At the HSE06 on r2SCAN geometries level, an O atom (bonded to 3 In and 1 Ga; 3.39 Å from the defect) at interstitial H (charge -1; as a hydroxyl; nearest metals Ga at 2.5 Å, In at 2.6 Å, Ga at 2.8 Å, In at 3.2 Å and In at 3.3 Å) in amorphous In-Ga-O with In:Ga = 1:1 (remark: such values missed their lab check; a learned potential made the glass; metals trap two of the electrons, and in HSE06 such forms are almost never as stable as charge +1) shows an oxygen-17 quadrupolar coupling C_Q of 2.34 MHz.